DFT results

the gas-phase reaction CuCp(PH3) → CuCp + PH3 was studied in a collision-limit estimate on ωB97M(2)//PBE0-D3(BJ) (remark: not checked against measurements), where its log10(k∞,max/s⁻¹) at 200 °C equals -4.1, its log10(k∞,max/s⁻¹) at 300 °C equals -0.2 and its log10(k∞,max/s⁻¹) at 400 °C equals 2.5.

Within a collision-limit estimate on CCSD(T)//PBE0-D3(BJ), the gas-phase reaction ZrF4(PH3) → ZrF4 + PH3 (remark: not checked against measurements) is found to have a log10(k∞,max/s⁻¹) at 200 °C of 12.2 and a log10(k∞,max/s⁻¹) at 300 °C of 13.0.